Computed values

With HSE06 hybrid DFT, we obtain for a-Y₂O₃/a-SiO₂ interface with a nearby oxygen vacancy (0.2 Å into the amorphous SiO2 from interface 1, at a site bonded to 2 Si + 1 Y) (remark: one site in one model; shallow levels aren't counted) a stable charge with the Fermi level at the VBM of amorphous Y2O3 of 2 e and a stable charge with the Fermi level at the CBM of amorphous Y2O3 of 0.00 e.